First-principles data

CdMn2GeO6 in P-3m1 / PET-OMat-S (machine-learned potential) (remark: doubtful: it relaxed to a cell whose proportions differ from the given one's by over 8%) / frequency of the lowest Γ-point optical mode (negative values denote imaginary frequencies): 67.68 cm^-1
La4FeRu3Si4 in I-42m / PBEsol / frequency of the lowest Γ-point optical mode (negative values denote imaginary frequencies): 86.05 cm^-1
Ir2Ni6TiSi3 in Pm / PET-OMat-S (machine-learned potential) / frequency of the lowest Γ-point optical mode (negative values denote imaginary frequencies): 70.13 cm^-1
Ta2NbC3 in P-6 / PET-OMat-S (machine-learned potential) / frequency of the lowest Γ-point optical mode (negative values denote imaginary frequencies): 111.0 cm^-1
BSbO4 in I-4 / LDA / frequency of the lowest Γ-point optical mode (negative values denote imaginary frequencies): 184.3 cm^-1
In2PAs in P-4m2, +1.5% (001) biaxial strain / PBE / frequency of the lowest Γ-point optical mode (negative values denote imaginary frequencies): 58.85 cm^-1
InGaSSe in P-3m1, +1.2% (0001) biaxial strain / PBE+D3(BJ) / frequency of the lowest Γ-point optical mode (negative values denote imaginary frequencies): 19.86 cm^-1
rock-salt ZrN in Fm-3m, +1% uniaxial strain along [111] / PET-OMat-S (machine-learned potential) / frequency of the lowest Γ-point optical mode (negative values denote imaginary frequencies): 457.6 cm^-1
orthorhombic CaCl2 in Pnnm, +2.4% (010) biaxial strain / PBE / frequency of the lowest Γ-point optical mode (negative values denote imaginary frequencies): 30.09 cm^-1 / mean clamped-ion dielectric constant: 2.733 / n∞ (orientational average): 1.653 [observed: unstrained CaCl2 (hydrophilite, Pnnm): refractive index = 1.605 (at 589 nm)]
RuPt in R-3m / LDA / frequency of the lowest Γ-point optical mode (negative values denote imaginary frequencies): 123.1 cm^-1
MoVN2 in P4/mmm / PET-OMAD-S (machine-learned potential) / frequency of the lowest Γ-point optical mode (negative values denote imaginary frequencies): -358.9 cm^-1
half-Heusler YPdBi in F-43m / PBE / frequency of the lowest Γ-point optical mode (negative values denote imaginary frequencies): 123.2 cm^-1